Computed values

Within LDA, a 2D sheet of V2Se3 (remark: doubtful) is found to have a work function of 5.22 eV.

A neutral B vacancy (site 3 of 3) in CrB2 [P63/mmc] (48-atom cell, B-rich) was studied in SevenNet-0 (machine-learned potential), where its formation energy equals 1.47 eV.

Within OFR2, damiaoite (PtIn2) is found to have a density of states within about 0.4 eV of the Fermi level of 0.383 states/eV per atom.

Within r²SCAN, NbPt6Ni2 [#12] is found to have a formation energy of -0.35 eV/atom.

Within LDA, the (100) surface of NbV6Mo2 [#12] (9.1 Å film) (remark: doubtful: it includes the strain energy of another functional's geometry) is found to have a surface energy of 3.12 J/m2.

Ge substituting for O (4-fold site) in BaZrO3 [I4/mcm] (1 in 24) was studied in HSE06, where its lattice constant a equals 6.040 Å, its lattice constant c equals 8.394 Å, its mean distance from the doped site to its 2 nearest neighbours equals 2.527 Å and its change in volume per atom equals 3.916 %.

Se substituting for S (SeS) (next to 1 Sb) in a sheet of SbS2 (1 in 20) was studied in r2SCAN+D4, where its electron affinity equals 3.35 eV.

Within r2SCAN+D3(BJ), the (100) surface of Ca2AsH [P4/nmm] (8.7 Å film) is found to have an ionization potential of 3.05 eV.

Within HSE06, the (001) surface of Ta10Nb [#12] (21.3 Å film) (remark: doubtful: it includes the strain energy of another functional's geometry) is found to have a surface energy of 2.80 J/m2.

Within r²SCAN, Pb substituting for Ag in MgAg2GeS4 [Pmn21] (25% Pb) is found to have a lattice constant a of 7.698 Å, a lattice constant b of 7.388 Å, a lattice constant c of 6.658 Å, a mean distance from the doped site to its 4 nearest neighbours of 2.840 Å and a change in volume per atom of 5.527 %.

Within HSE06, YZn2Ga [#194] (remark: doubtful: it includes the strain energy of another functional's geometry) is found to have a formation energy of -0.43 eV/atom.

Within LDA, a neutral Se vacancy (site 1 of 5) in ZrPt3Se5Te3 [P3m1] (36-atom cell) is found to have a density of states within about 0.4 eV of the Fermi level of 0.379 states/eV per atom.